Simulation summary

compound & space group & case & theory & substitution energy [eV] \\
\hline
Al₂MgSe₄ & P4̄2m & S(Se), 1 in 16 & PBEsol & -0.40 \\
InP & - & Sc(In), 1 in 16 & MACE-MPA-0 (machine-learned potential) & -1.28 \\